Calculated properties

r2SCAN+rVV10 run on In2Te [P-3m1] finished: shear modulus of elasticity = 17.6 GPa, tensile modulus = 44.5 GPa, Poisson ratio = 0.26, volumetric mass density = 6.56 g/cc, incompressibility K = 29.9 GPa, elastic anisotropy index Aᵁ = 3.9 [experiment: In2Te (phase not stated): density = 6.47 g/cm³]
r²SCAN run on Dy4PdGa12 [Im-3m] finished: shear modulus of elasticity = 60.3 GPa, tensile modulus = 147 GPa, Poisson ratio = 0.22, volumetric mass density = 8.46 g/cc, incompressibility K = 88.3 GPa, elastic anisotropy index Aᵁ = 0.01
r²SCAN run on Sm3OsO7 [Cmcm] finished: shear modulus of elasticity = 81.3 GPa, tensile modulus = 206 GPa, Poisson ratio = 0.27, volumetric mass density = 8.42 g/cc, incompressibility K = 142 GPa, elastic anisotropy index Aᵁ = 0.36
r²SCAN run on Ti4GeSi3 [P21/m] finished: shear modulus of elasticity = 98.7 GPa, tensile modulus = 243 GPa, Poisson ratio = 0.23, volumetric mass density = 4.81 g/cc, incompressibility K = 149 GPa, elastic anisotropy index Aᵁ = 0.36
r2SCAN+rVV10 run on C12H8N4NiO2 [P21/c] finished: shear modulus of elasticity = 14.8 GPa, tensile modulus = 38.1 GPa, Poisson ratio = 0.28, volumetric mass density = 1.81 g/cc, incompressibility K = 16.3 GPa, elastic anisotropy index Aᵁ = 10
r2SCAN+U run on Ni3Mo2O8(TeO3) [C2/m] finished: shear modulus of elasticity = 52.7 GPa, tensile modulus = 136 GPa, Poisson ratio = 0.29, volumetric mass density = 5.40 g/cc, incompressibility K = 103 GPa, elastic anisotropy index Aᵁ = 0.26
r²SCAN run on Ca2ZrTiGe2O10 [P-1] finished: shear modulus of elasticity = 63.2 GPa, tensile modulus = 161 GPa, Poisson ratio = 0.27, volumetric mass density = 4.31 g/cc, incompressibility K = 112 GPa, elastic anisotropy index Aᵁ = 0.94
r²SCAN run on YSc2Ga4 [Immm] finished: shear modulus of elasticity = 56.2 GPa, tensile modulus = 137 GPa, Poisson ratio = 0.22, volumetric mass density = 5.32 g/cc, incompressibility K = 80.5 GPa, elastic anisotropy index Aᵁ = 0.31
r²SCAN run on MgZr2Mo [P4/mmm] finished: shear modulus of elasticity = 27.5 GPa, tensile modulus = 74.7 GPa, Poisson ratio = 0.36, volumetric mass density = 6.08 g/cc, incompressibility K = 77.6 GPa, elastic anisotropy index Aᵁ = 1.7
r²SCAN run on Al11O15N [P1] finished: shear modulus of elasticity = 128 GPa, tensile modulus = 322 GPa, Poisson ratio = 0.26, volumetric mass density = 3.69 g/cc, incompressibility K = 219 GPa, elastic anisotropy index Aᵁ = 0.77
r²SCAN run on BaSrSn2 [Pmc21] finished: shear modulus of elasticity = 21.2 GPa, tensile modulus = 52.5 GPa, Poisson ratio = 0.24, volumetric mass density = 5.15 g/cc, incompressibility K = 33.4 GPa, elastic anisotropy index Aᵁ = 0.20
r²SCAN run on Tl2Ra3O5Cl2 [I4/mmm] finished: shear modulus of elasticity = 26.3 GPa, tensile modulus = 69.5 GPa, Poisson ratio = 0.32, volumetric mass density = 8.11 g/cc, incompressibility K = 62.2 GPa, elastic anisotropy index Aᵁ = 0.84